With PBE, we obtain for the (010) facet of ZrTa₄C₅ (No. 71) (4.5 Å thick) a density of states within about 0.2 eV of the Fermi level of 0.450 states/eV per atom.
Calculations on Nb_Na⁰ in ilmenite-type sodium metaniobate (No. 148) (40 atoms per supercell, pure elements as reference) with PBE (remark: doubtful: it includes the strain energy of another functional's geometry) yield a formation energy of 3.06 eV.
With PET-OMat-S (machine-learned potential), we obtain for Mo substituting for V in Ta2VB6 (R-3m) (1 in 4) a substitution energy of 1.29 eV.
With PBE0@PBE, we obtain for the (112̄0) facet of lithium calcium aluminium fluoride (No. 149) (5.0 Å thick) an electron affinity of 1.43 eV.
Calculations on the (0001) facet of PaPt₃ (No. 194) (10.1 Å thick) with LDA yield a work function of 4.68 eV.
With HSE06@PBE, we obtain for a (110) film of GaN (about 10 Å thick, with In for the outermost Ga) an ionization energy of 5.47 eV.
Calculations on a thin (001)-oriented layer of nickel monosilicide (thickness ~11 Å, Pd replacing the outermost Ni atoms) with PBEsol yield a work function of 4.57 eV.
With HSE06+D3(BJ), we obtain for a sheet of InSe (R3m) (3 layers) an ionization energy of 5.88 eV.